Calculated properties

Within DFT (r2SCAN), OsSi4Sb4 (space group P1) is found to have a hole effective mass mh* harmonically averaged over directions of 1.238 mₑ.
Within DSH, Ba2AgO2I (space group R-3m) is found to have a calculated Eg of 4.93 eV.
CaAg2Se2 (space group P-3m1) was studied in OFR2, where its calculated Eg equals 0.77 eV.
CsCl-type RhIn (-3% biaxial strain in the (001) plane) was studied in hybrid DFT (HSE06) (remark: doubtful), where its energy relative to the unstrained structure equals -1.369 meV/atom.